{"formula": "KCa2Nb3O10", "sg": "P21", "xc": "r2SCAN meta-GGA", "total magnetic moment per atom [μ_B/atom]": 0.00}
{"formula": "Sr₂NiO₄", "sg": "I4/mmm", "xc": "r²SCAN+U", "total magnetic moment per atom [μ_B/atom]": 0.00}
{"formula": "BaLu₂Sn₂Se", "sg": "Pmmn", "xc": "r²SCAN+rVV10", "total magnetic moment per atom [μ_B/atom]": 0.00}
{"formula": "NbW₂Se₂S₃Cl", "sg": "R3m", "xc": "r²SCAN+rVV10", "total magnetic moment per atom [μ_B/atom]": 0.00}